Computed values

| formula | space group | case | method | dangling-bond density of the as-cut surface [per nm²] | longitudinal modulus along the plane normal [GPa] |
|---|---|---|---|---|---|
| zinc metal (Zn) | P6_3/mmc | (11-20) cleavage, cut across the 1.30 Å interlayer gap | r²SCAN | 54.0 | 210 |
| hafnium diboride (HfB2) | P6/mmm | (0001) cleavage, AlB2 structure, interlayer spacing of 1.74 Å at the cleavage plane before separation, one face B-terminated and the other Hf-terminated | r²SCAN | 70.4 | 469 |
| elemental magnesium (Mg) | P6_3/mmc | (0001) cleavage, cut across the 2.57 Å interlayer gap | r²SCAN | 34.4 | 77 |
| indium monoarsenide (InAs) | F-43m | (111) cleavage, fracture surfaces ending in In and As layers respectively, originally 2.65 Å apart | r²SCAN | 6.2 | 109 |